compound & space group & system & theory & remark & result \\
\hline
Fe5Co & P-3m1 & (11-20) surface, 4.0 Å film & r²SCAN & - & net magnetic moment 2.68 μB/atom \\
U2FeS5 & C2/c & As substituting for S (3-fold site), 1 in 20 & PET-OMat-S (machine-learned potential) & - & substitution energy 1.45 eV \\
PdNi$_{5}$(10$\bar{1}$0) surface & P$\bar{6}$2m, #189 & slab thickness = 15.1 Å & v2-sregTM & - & work function 4.51 eV \\
pyrochlore Y$_{2}$V$_{2}$O$_{7}$ & - & Pd incorporated on the vanadium sublattice, substituted fraction x = 1/8 & r²SCAN & - & substitution energy 5.87 eV \\
MnCo$_{4}$Ni$_{8}$(100) surface & C2/m, #12 & slab thickness = 7.8 Å & r²SCAN & - & mean distance to the nearest neighbour 2.399 Å; distance between the film's outermost nuclei 7.301 Å; shortest distance between two atoms 2.353 Å \\
BaSi & Pnma, #62 & neutral Ba vacancy, in the silicon-rich limit, using a cell of 32 atoms & LDA & doubtful: it includes the strain energy of another functional's geometry & formation energy 1.51 eV \\
Cd3HgS4 & Pm-3m & - & GGA-PBEsol & doubtful & extinction coefficient at 589 nm 0.289 \\
Nb$_{3}$Mo$_{3}$AgAl & R3, #146 & - & v2-sregTM & - & density of states within about 0.4 eV of the Fermi level 1.079 states/eV per atom \\
MgTa$_{3}$B$_{8}$ & P6/mmm, #191 & neutral Ta vacancy (site 2 of 2), 48-atom simulation cell, with respect to the elemental phases & GGA-PBEsol & doubtful & formation energy 2.69 eV \\
Zr$_{3}$Zn$_{4}$In$_{2}$ & C2/m, #12 & - & mBEEF & - & density of states within about 0.2 eV of the Fermi level 0.417 states/eV per atom \\
PtCoO$_{2}$ & R$\bar{3}$m, #166 & Ni incorporated on the Co sublattice, x_Ni = 25% & r²SCAN+rVV10 & doubtful & density of states within about 0.4 eV of the Fermi level 0.266 states/eV per atom \\
Mg$_{4}$LaGa$_{3}$ & P4/mmm, #123 & neutral Ga vacancy (9-fold site), 32 atoms/cell & LDA & - & density of states within about 0.4 eV of the Fermi level 0.417 states/eV per atom \\
tetragonal FeNbPd₁₄ & P4/mmm, No. 123 & - & r²SCAN & - & lattice constant a 5.539 Å; lattice constant c 7.776 Å \\
TlIrCrO6 & P312 & neutral Cu interstitial, 27-atom cell, from the pure elements & LDA & doubtful: it includes the strain energy of another functional's geometry & formation energy -0.09 eV \\
HgZn2Te3 & P3m1 & (11-20) surface, 8.8 Å film & r²SCAN & - & surface energy 0.22 J/m2 \\
Ga$_{2}$Al$_{2}$PAs$_{3}$ & Cm, #8 & neutral As vacancy (site 4 of 4), 32-atom simulation cell, with respect to the elemental phases & SevenNet-l3i5 (machine-learned potential) & - & formation energy 3.46 eV \\